DFT results

Task: estimate the r²SCAN+U result for perovskite NdTiO3.
Answer: F_vib including zero-point energy at 50 K 59 meV/atom, F_vib including zero-point energy at 100 K 58 meV/atom, F_vib including zero-point energy at 200 K 48 meV/atom, F_vib including zero-point energy at 298 K 31 meV/atom, F_vib including zero-point energy at 600 K -59 meV/atom and F_vib including zero-point energy at 1000 K -236 meV/atom

Task: estimate the DFT-r2SCAN result for La5Pt2O12 (space group C2/m).
Answer: F_vib including zero-point energy at 50 K 56 meV/atom, F_vib including zero-point energy at 100 K 54 meV/atom, F_vib including zero-point energy at 200 K 43 meV/atom, F_vib including zero-point energy at 298 K 24 meV/atom, F_vib including zero-point energy at 600 K -73 meV/atom and F_vib including zero-point energy at 1000 K -258 meV/atom

Task: estimate the DFT-r2SCAN result for MnSc2HfS6 (space group R3).
Answer: F_vib including zero-point energy at 50 K 38 meV/atom, F_vib including zero-point energy at 100 K 35 meV/atom, F_vib including zero-point energy at 200 K 20 meV/atom, F_vib including zero-point energy at 298 K -6 meV/atom, F_vib including zero-point energy at 600 K -125 meV/atom and F_vib including zero-point energy at 1000 K -343 meV/atom

Task: estimate the DFT-r2SCAN result for Ba2GeO4 (space group Pnma).
Answer: F_vib including zero-point energy at 50 K 53 meV/atom, F_vib including zero-point energy at 100 K 50 meV/atom, F_vib including zero-point energy at 200 K 34 meV/atom, F_vib including zero-point energy at 298 K 10 meV/atom, F_vib including zero-point energy at 600 K -102 meV/atom and F_vib including zero-point energy at 1000 K -308 meV/atom

Q: What does DFT-r2SCAN give for SmScSi (space group I4/mmm)?
A: The F_vib including zero-point energy at 50 K is 31 meV/atom, the F_vib including zero-point energy at 100 K is 27 meV/atom, the F_vib including zero-point energy at 200 K is 9 meV/atom, the F_vib including zero-point energy at 298 K is -21 meV/atom, the F_vib including zero-point energy at 600 K is -154 meV/atom and the F_vib including zero-point energy at 1000 K is -390 meV/atom.

Q: What does r²SCAN+U give for K2MnNb6Cl18 (space group R-3)?
A: The F_vib including zero-point energy at 50 K is 34 meV/atom, the F_vib including zero-point energy at 100 K is 31 meV/atom, the F_vib including zero-point energy at 200 K is 13 meV/atom, the F_vib including zero-point energy at 298 K is -15 meV/atom, the F_vib including zero-point energy at 600 K is -144 meV/atom and the F_vib including zero-point energy at 1000 K is -374 meV/atom.

Task: estimate the r²SCAN+rVV10 result for Bi3In3Se8 (space group R-3m).
Answer: F_vib including zero-point energy at 50 K 17 meV/atom, F_vib including zero-point energy at 100 K 8 meV/atom, F_vib including zero-point energy at 200 K -24 meV/atom, F_vib including zero-point energy at 298 K -68 meV/atom, F_vib including zero-point energy at 600 K -246 meV/atom and F_vib including zero-point energy at 1000 K -543 meV/atom

Q: What does r²SCAN+rVV10 give for francisite-type BiCu3O2(SeO3)2I?
A: The F_vib including zero-point energy at 50 K is 58 meV/atom, the F_vib including zero-point energy at 100 K is 55 meV/atom, the F_vib including zero-point energy at 200 K is 41 meV/atom, the F_vib including zero-point energy at 298 K is 19 meV/atom, the F_vib including zero-point energy at 600 K is -86 meV/atom and the F_vib including zero-point energy at 1000 K is -282 meV/atom.

Task: estimate the DFT-r2SCAN result for BaPtGeO6 (space group P312).
Answer: F_vib including zero-point energy at 50 K 65 meV/atom, F_vib including zero-point energy at 100 K 63 meV/atom, F_vib including zero-point energy at 200 K 52 meV/atom, F_vib including zero-point energy at 298 K 34 meV/atom, F_vib including zero-point energy at 600 K -58 meV/atom and F_vib including zero-point energy at 1000 K -236 meV/atom

Q: What does DFT-r2SCAN give for rock salt niobium(IV) carbide?
A: The F_vib including zero-point energy at 50 K is 70 meV/atom, the F_vib including zero-point energy at 100 K is 69 meV/atom, the F_vib including zero-point energy at 200 K is 60 meV/atom, the F_vib including zero-point energy at 298 K is 45 meV/atom, the F_vib including zero-point energy at 600 K is -37 meV/atom and the F_vib including zero-point energy at 1000 K is -200 meV/atom.

Task: estimate the r²SCAN+rVV10 result for Ba(OH)I·4H2O (space group P-1).
Answer: F_vib including zero-point energy at 50 K 194 meV/atom, F_vib including zero-point energy at 100 K 192 meV/atom, F_vib including zero-point energy at 200 K 182 meV/atom, F_vib including zero-point energy at 298 K 167 meV/atom, F_vib including zero-point energy at 600 K 96 meV/atom and F_vib including zero-point energy at 1000 K -39 meV/atom

Task: estimate the DFT-r2SCAN result for SrScAsH2 (space group Cmcm).
Answer: F_vib including zero-point energy at 50 K 85 meV/atom, F_vib including zero-point energy at 100 K 82 meV/atom, F_vib including zero-point energy at 200 K 71 meV/atom, F_vib including zero-point energy at 298 K 52 meV/atom, F_vib including zero-point energy at 600 K -37 meV/atom and F_vib including zero-point energy at 1000 K -208 meV/atom

Task: estimate the DFT-r2SCAN result for tetragonal caesium azide.
Answer: F_vib including zero-point energy at 50 K 84 meV/atom, F_vib including zero-point energy at 100 K 78 meV/atom, F_vib including zero-point energy at 200 K 56 meV/atom, F_vib including zero-point energy at 298 K 26 meV/atom, F_vib including zero-point energy at 600 K -101 meV/atom and F_vib including zero-point energy at 1000 K -321 meV/atom

Task: estimate the DFT-r2SCAN result for Lu2MnS4 (space group Fd-3m).
Answer: F_vib including zero-point energy at 50 K 35 meV/atom, F_vib including zero-point energy at 100 K 31 meV/atom, F_vib including zero-point energy at 200 K 13 meV/atom, F_vib including zero-point energy at 298 K -15 meV/atom, F_vib including zero-point energy at 600 K -143 meV/atom and F_vib including zero-point energy at 1000 K -372 meV/atom

Q: What does r²SCAN+rVV10 give for AuSb2Xe2F12 (space group P-1)?
A: The F_vib including zero-point energy at 50 K is 48 meV/atom, the F_vib including zero-point energy at 100 K is 43 meV/atom, the F_vib including zero-point energy at 200 K is 24 meV/atom, the F_vib including zero-point energy at 298 K is -5 meV/atom, the F_vib including zero-point energy at 600 K is -130 meV/atom and the F_vib including zero-point energy at 1000 K is -353 meV/atom.

Task: estimate the r²SCAN+rVV10 result for Cs3BAs2 (space group C2/c).
Answer: F_vib including zero-point energy at 50 K 26 meV/atom, F_vib including zero-point energy at 100 K 16 meV/atom, F_vib including zero-point energy at 200 K -18 meV/atom, F_vib including zero-point energy at 298 K -63 meV/atom, F_vib including zero-point energy at 600 K -242 meV/atom and F_vib including zero-point energy at 1000 K -538 meV/atom

Q: What does r²SCAN+rVV10 give for hafnium pentatelluride (space group Cmcm)?
A: The F_vib including zero-point energy at 50 K is 18 meV/atom, the F_vib including zero-point energy at 100 K is 10 meV/atom, the F_vib including zero-point energy at 200 K is -20 meV/atom, the F_vib including zero-point energy at 298 K is -62 meV/atom, the F_vib including zero-point energy at 600 K is -235 meV/atom and the F_vib including zero-point energy at 1000 K is -524 meV/atom.

Task: estimate the DFT-r2SCAN result for MnRhAs (space group P-62m).
Answer: F_vib including zero-point energy at 50 K 29 meV/atom, F_vib including zero-point energy at 100 K 25 meV/atom, F_vib including zero-point energy at 200 K 5 meV/atom, F_vib including zero-point energy at 298 K -26 meV/atom, F_vib including zero-point energy at 600 K -164 meV/atom and F_vib including zero-point energy at 1000 K -406 meV/atom

Q: What does r²SCAN+rVV10 give for Rb2CuCl4 (space group Cmce)?
A: The F_vib including zero-point energy at 50 K is 23 meV/atom, the F_vib including zero-point energy at 100 K is 17 meV/atom, the F_vib including zero-point energy at 200 K is -9 meV/atom, the F_vib including zero-point energy at 298 K is -47 meV/atom, the F_vib including zero-point energy at 600 K is -205 meV/atom and the F_vib including zero-point energy at 1000 K is -475 meV/atom.

Q: What does r²SCAN+U give for MnNbO3 (space group P-1)?
A: The F_vib including zero-point energy at 50 K is 63 meV/atom, the F_vib including zero-point energy at 100 K is 62 meV/atom, the F_vib including zero-point energy at 200 K is 53 meV/atom, the F_vib including zero-point energy at 298 K is 37 meV/atom, the F_vib including zero-point energy at 600 K is -50 meV/atom and the F_vib including zero-point energy at 1000 K is -221 meV/atom.

Task: estimate the DFT-r2SCAN result for copper.
Answer: F_vib including zero-point energy at 50 K 32 meV/atom, F_vib including zero-point energy at 100 K 29 meV/atom, F_vib including zero-point energy at 200 K 12 meV/atom, F_vib including zero-point energy at 298 K -16 meV/atom, F_vib including zero-point energy at 600 K -144 meV/atom and F_vib including zero-point energy at 1000 K -374 meV/atom

Q: What does r²SCAN+rVV10 give for FrRb2Au3Sb2 (space group R-3m)?
A: The F_vib including zero-point energy at 50 K is 10 meV/atom, the F_vib including zero-point energy at 100 K is -2 meV/atom, the F_vib including zero-point energy at 200 K is -43 meV/atom, the F_vib including zero-point energy at 298 K is -95 meV/atom, the F_vib including zero-point energy at 600 K is -300 meV/atom and the F_vib including zero-point energy at 1000 K is -633 meV/atom.

Task: estimate the DFT-r2SCAN result for Nd2HfS5 (space group Pnma).
Answer: F_vib including zero-point energy at 50 K 36 meV/atom, F_vib including zero-point energy at 100 K 33 meV/atom, F_vib including zero-point energy at 200 K 16 meV/atom, F_vib including zero-point energy at 298 K -10 meV/atom, F_vib including zero-point energy at 600 K -135 meV/atom and F_vib including zero-point energy at 1000 K -358 meV/atom

Q: What does DFT-r2SCAN give for AgCuHgSiSe4 (space group I-4)?
A: The F_vib including zero-point energy at 50 K is 26 meV/atom, the F_vib including zero-point energy at 100 K is 19 meV/atom, the F_vib including zero-point energy at 200 K is -7 meV/atom, the F_vib including zero-point energy at 298 K is -45 meV/atom, the F_vib including zero-point energy at 600 K is -202 meV/atom and the F_vib including zero-point energy at 1000 K is -470 meV/atom.

Task: estimate the DFT-r2SCAN result for Ag2ZnSiO4 (space group Pc).
Answer: F_vib including zero-point energy at 50 K 63 meV/atom, F_vib including zero-point energy at 100 K 59 meV/atom, F_vib including zero-point energy at 200 K 44 meV/atom, F_vib including zero-point energy at 298 K 20 meV/atom, F_vib including zero-point energy at 600 K -88 meV/atom and F_vib including zero-point energy at 1000 K -287 meV/atom

Task: estimate the DFT-r2SCAN result for Cu4TiSe4 (space group I-42m).
Answer: F_vib including zero-point energy at 50 K 29 meV/atom, F_vib including zero-point energy at 100 K 24 meV/atom, F_vib including zero-point energy at 200 K 3 meV/atom, F_vib including zero-point energy at 298 K -29 meV/atom, F_vib including zero-point energy at 600 K -170 meV/atom and F_vib including zero-point energy at 1000 K -417 meV/atom

Q: What does r²SCAN+rVV10 give for HgZnTe2 (space group Cm)?
A: The F_vib including zero-point energy at 50 K is 17 meV/atom, the F_vib including zero-point energy at 100 K is 8 meV/atom, the F_vib including zero-point energy at 200 K is -24 meV/atom, the F_vib including zero-point energy at 298 K is -68 meV/atom, the F_vib including zero-point energy at 600 K is -247 meV/atom and the F_vib including zero-point energy at 1000 K is -544 meV/atom.

Task: estimate the r²SCAN+rVV10 result for Cu(NH3)2Br (space group C2/c).
Answer: F_vib including zero-point energy at 50 K 215 meV/atom, F_vib including zero-point energy at 100 K 212 meV/atom, F_vib including zero-point energy at 200 K 202 meV/atom, F_vib including zero-point energy at 298 K 186 meV/atom, F_vib including zero-point energy at 600 K 115 meV/atom and F_vib including zero-point energy at 1000 K -17 meV/atom

Task: estimate the r²SCAN+U result for fresnoite-type K2V3O8.
Answer: F_vib including zero-point energy at 50 K 67 meV/atom, F_vib including zero-point energy at 100 K 64 meV/atom, F_vib including zero-point energy at 200 K 51 meV/atom, F_vib including zero-point energy at 298 K 29 meV/atom, F_vib including zero-point energy at 600 K -72 meV/atom and F_vib including zero-point energy at 1000 K -260 meV/atom

Q: What does r²SCAN+U give for Y2MoO5 (space group Pnma)?
A: The F_vib including zero-point energy at 50 K is 65 meV/atom, the F_vib including zero-point energy at 100 K is 64 meV/atom, the F_vib including zero-point energy at 200 K is 57 meV/atom, the F_vib including zero-point energy at 298 K is 42 meV/atom, the F_vib including zero-point energy at 600 K is -39 meV/atom and the F_vib including zero-point energy at 1000 K is -203 meV/atom.

Q: What does r²SCAN+U give for BiMnWO6 (space group Cc)?
A: The F_vib including zero-point energy at 50 K is 63 meV/atom, the F_vib including zero-point energy at 100 K is 61 meV/atom, the F_vib including zero-point energy at 200 K is 50 meV/atom, the F_vib including zero-point energy at 298 K is 31 meV/atom, the F_vib including zero-point energy at 600 K is -64 meV/atom and the F_vib including zero-point energy at 1000 K is -244 meV/atom.

Q: What does r²SCAN+rVV10 give for K3BP2 (space group C2/c)?
A: The F_vib including zero-point energy at 50 K is 40 meV/atom, the F_vib including zero-point energy at 100 K is 35 meV/atom, the F_vib including zero-point energy at 200 K is 13 meV/atom, the F_vib including zero-point energy at 298 K is -18 meV/atom, the F_vib including zero-point energy at 600 K is -157 meV/atom and the F_vib including zero-point energy at 1000 K is -397 meV/atom.